First-principles data

| compound | space group | system | method | band gap of the bands used, in HSE06 with spin-orbit coupling [eV] |
|---|---|---|---|---|
| chalcopyrite BeSnP2 | - | temperature: 300, bands: hse06, carriers: holes, doping: 19 | r2SCAN's bands fitted to HSE06's (with spin-orbit coupling) | 1.60 |
| Li2SnS3 | No. 15 | - | r2SCAN's bands fitted to HSE06's (with spin-orbit coupling) | 2.30 |
| AgZnInTe3 | No. 8 | - | r2SCAN's bands fitted to HSE06's (with spin-orbit coupling) | 0.87 |
| BaLaCuTe3 | No. 62 | - | r2SCAN's bands fitted to HSE06's (with spin-orbit coupling) | 1.17 |
| Sn7SiO16 | No. 71 | - | r2SCAN's bands fitted to HSE06's (with spin-orbit coupling) | 3.01 |
| Lu2TeS2 | No. 71 | - | r2SCAN's bands fitted to HSE06's (with spin-orbit coupling) | 2.19 |
| HgZnTe2 | P-4m2 | - | r2SCAN's bands fitted to HSE06's (with spin-orbit coupling) | 0.67 |
| Zn2SnO4 | No. 91 | temperature: 600, bands: hse06, carriers: holes, doping: 19 | r2SCAN's bands fitted to HSE06's (with spin-orbit coupling) | 3.30 |
| HgBeTe2 | No. 122 | temperature: 600, bands: hse06, carriers: electrons, doping: 19 | r2SCAN's bands fitted to HSE06's (with spin-orbit coupling) | 1.56 |
| wurtzite ZnS | P63mc | - | r2SCAN's bands fitted to HSE06's (with spin-orbit coupling) | 3.47 |
| TeSe2 | No. 5 | - | r2SCAN's bands fitted to HSE06's (with spin-orbit coupling) | 1.05 |
| La2ZnO4 | No. 138 | temperature: 900, bands: hse06, carriers: electrons, doping: 19 | r2SCAN's bands fitted to HSE06's (with spin-orbit coupling) | 3.09 |
| Cu2MgSiSe2S2 | C2 | - | r2SCAN's bands fitted to HSE06's (with spin-orbit coupling) | 2.46 |
| Sr3Ge2P4 | No. 14 | - | r2SCAN's bands fitted to HSE06's (with spin-orbit coupling) | 1.50 |
| Cd2SiS4 | I-42m | - | r2SCAN's bands fitted to HSE06's (with spin-orbit coupling) | 3.29 |
| Zn5TeSe4 | No. 119 | - | r2SCAN's bands fitted to HSE06's (with spin-orbit coupling) | 1.76 |